First-principles data

Compound, Symmetry, Functional, Formation energy per atom [eV atom⁻¹]
Sr6Bi2SbI3, C2/m, r2SCAN+rVV10, -1.50